Calculated properties

MS2 gives β-tin silicon (remark: doubtful: it relaxed to a cell whose proportions differ from the given one's by over 8%) a computed band gap of 0.0 eV. When Si (diamond, Fd-3m) is measured, the band gap is 1.11 eV (298 K).